{"formula": "a-InGaZnO₄ model prepared by cooling at 270 K/ps", "case": "O atom (neighbours Zn at 1.92 Å (which has 4 O), Zn at 2.03 Å (4 O), In at 2.09 Å (6 O), In at 2.28 Å (6 O); 1.77 Å from the defect) at an O vacancy (charge +2; the missing O was bonded to 1 In, 1 Ga and 2 Zn; nearest metals Zn at 1.6 Å, In at 2.3 Å, Zn at 2.3 Å, Ga at 2.7 Å and In at 3.4 Å)", "xc": "r2SCAN with a full core hole", "remark": "such values missed their lab check; a learned potential made the glass", "shift in the O K-edge absorption threshold with respect to the same atom without the defect [eV]": 0.54, "O K-edge XANES centroid shift (same atom, with defect minus without) [eV]": 0.03}